crystal; symmetry; case; theory; remark; mean electron mass [m_e]
KBiSTe; R3m, No. 160; -; DFT-PBEsol; -; 0.16
CdZn2STe2; P3m1, No. 156; -; r2SCAN+SOC; -; 0.13
Bi3SbS6; Cmc21; -; DFT-PBEsol; doubtful; 0.64
CsMgTlTe2; C2/m; -; DFT-PBEsol; -; 0.61
Hg2TeO4; P2/c, No. 13; -; r2SCAN+D3(BJ); -; 0.22
Na3LiO4; Cm, No. 8; -; AM05; -; 0.97
NiC4N2H8O4; C2/m, No. 12; nanosheet, 2 layers; rVV10; doubtful; 1.49
InAl4As3Sb2; Cm, No. 8; -; DFT-PBEsol; -; 0.08
VRe2O8; P-3m1, No. 164; -; r2SCAN+rVV10; doubtful: the gap is so narrow that the bands may be inverted; 1.30
CsZnInCl6; P312, No. 149; -; DFT-PBEsol; -; 0.70
CsTlK2S2; Pmn21; -; optB88-vdW; -; 0.71
AlGaSiO5; Cmc21; -; r2SCAN+D4; -; 0.42
Hg2MgZn7Se2Te8; Cm; -; DFT-PBEsol; doubtful: the gap is so narrow that the bands may be inverted; 0.05
ScSeS; P-1, No. 2; -; HISS; doubtful; 0.62
CdAl4As2P2S; Pm, No. 6; -; PBEsol+D3(BJ); -; 0.32
CsHgBrICl; P2_1/m, No. 11; -; DFT-PBEsol; -; 0.57
SnC5Si2; I-4, No. 82; -; DFT-r2SCAN; -; 0.55
La3ScN2O3; Cm, No. 8; -; DFT-r2SCAN; -; 1.04
GaAl4As4Sb; C2, No. 5; -; DFT-PBEsol; -; 0.12
HgZn2Se3; Cc, No. 9; -; DFT (LDA); -; 0.03
FeOCl-type zirconium chloronitride; -; nanosheet, 3 layers; r2SCAN+D3(BJ); -; 0.37
Ba4HfSn3O12; R-3m; -; DFT-r2SCAN; -; 0.38
Zn2SiGeP3Sb; P1, No. 1; -; DFT-r2SCAN; doubtful; 0.38
MoTe2 (molybdenum(IV) telluride); P-6m2, No. 187; -; GLLB-SC; doubtful; 0.80